Computed values

Crystal  Symmetry  Theory  Remark  Energy of mixing from CdGa2Se4 and CdAl2Se4 in the I-4 structure [meV/atom]
GaAlCdSe₄  C2  r²SCAN  -  0.975
Cd2AlGa3Se8  C2  LDA  doubtful: it includes the strain energy of another functional's geometry  0.826